Simulation summary

r²SCAN predicts that rhombohedral gold aluminum sulfide AuAlS2 (space group R-3m) (remark: without LO-TO splitting) has a highest-frequency Γ mode without LO–TO splitting of 469 cm-1.

r²SCAN+U predicts that monoclinic BaCaVO(PO4)2 (space group P21/c) (remark: without LO-TO splitting) has a highest-frequency Γ mode without LO–TO splitting of 1167 cm-1.

r²SCAN gives hexagonal Sr(OH)Cl (space group P63mc) (remark: without LO-TO splitting) a highest-frequency Γ mode without LO–TO splitting of 3769 cm-1.

r²SCAN gives orthorhombic K2Be(C2O4)2 (space group Pnma) (remark: without LO-TO splitting) a highest-frequency Γ mode without LO–TO splitting of 1761 cm-1.

r²SCAN predicts that orthorhombic cadmium zinc sulfide CdZnS2 (space group Pna21) (remark: without LO-TO splitting) has a highest-frequency Γ mode without LO–TO splitting of 325 cm-1.

r²SCAN gives tetragonal titanium niobium carbide Ti4NbC4 (space group I4/m) (remark: without LO-TO splitting) a highest-frequency Γ mode without LO–TO splitting of 672 cm-1.

r²SCAN predicts that orthorhombic bismuth indium oxide BiInO3 (space group Pcca) (remark: has imaginary modes; without LO-TO splitting) has a highest-frequency Γ mode without LO–TO splitting of 650 cm-1.

r²SCAN+rVV10 gives monoclinic silver indium gallium telluride AgInGa4Te8 (space group C2) (remark: without LO-TO splitting) a highest-frequency Γ mode without LO–TO splitting of 224 cm-1.

r²SCAN gives cubic iridium phosphide Ir2P (space group Fm-3m) (remark: without LO-TO splitting) a highest-frequency Γ mode without LO–TO splitting of 323 cm-1.

r²SCAN gives cubic barium scandium vanadium oxide Ba2ScVO6 (space group Fm-3m) (remark: without LO-TO splitting) a highest-frequency Γ mode without LO–TO splitting of 755 cm-1.

r²SCAN+rVV10 predicts that BaAgAs (space group P-6m2) (remark: without LO-TO splitting) has a highest-frequency Γ mode without LO–TO splitting of 167 cm-1.

r²SCAN gives tetragonal bismuth magnesium oxide Bi2MgO6 (space group P42/mnm) (remark: without LO-TO splitting) a highest-frequency Γ mode without LO–TO splitting of 674 cm-1.

r²SCAN predicts that BaAg2O4 (space group I41/a) (remark: without LO-TO splitting) has a highest-frequency Γ mode without LO–TO splitting of 594 cm-1.

r²SCAN+U predicts that rhombohedral silver nickel fluoride Ag7NiF12 (space group R-3) (remark: without LO-TO splitting) has a highest-frequency Γ mode without LO–TO splitting of 403 cm-1.

r²SCAN+rVV10 gives spinel Er2MgSe4 (remark: without LO-TO splitting) a highest-frequency Γ mode without LO–TO splitting of 263 cm-1.

r²SCAN predicts that orthorhombic SrGaO(BO3) (space group Pbam) (remark: has imaginary modes; without LO-TO splitting) has a highest-frequency Γ mode without LO–TO splitting of 1365 cm-1.